First-principles data

NiAs-type TiSb(10-10) surface, Sb termination above 2 Ti by r2SCAN → sphere-integrated magnetic moment of the topmost titanium atoms 0.06 μ_B
monoclinic wolframite-type CuWO4(100) surface, half a plane of Cu termination above O by r2SCAN → sphere-integrated magnetic moment of the topmost copper atoms 0.63 μ_B
Eu3Al2P4 (C2/c), (101) surface, ending in Al over P by r2SCAN → sphere-integrated magnetic moment of the topmost europium atoms 6.85 μ_B
K2Fe(SO4)2·6H2O Tutton salt(10-2) surface, half a plane of H termination above half a plane of H and H by r²SCAN+U → sphere-integrated magnetic moment of the topmost iron atoms 3.50 μ_B
β-Mn2V2O7(010) surface, Mn termination above 2 O by r²SCAN+U → sphere-integrated magnetic moment of the topmost manganese atoms 3.97 μ_B
WOF3 (P212121), (101) surface, ending in F over half a plane of F, F, F and W by r²SCAN+U → sphere-integrated magnetic moment of the topmost tungsten atoms 0.42 μ_B
Fe7Zn(101) surface (I4/mmm), half a plane of Zn termination above Fe by r2SCAN → sphere-integrated magnetic moment of the topmost iron atoms 2.98 μ_B
CrPdP (P-62m), (10-10) surface, ending in Cr over P by r2SCAN → sphere-integrated magnetic moment of the topmost chromium atoms 3.35 μ_B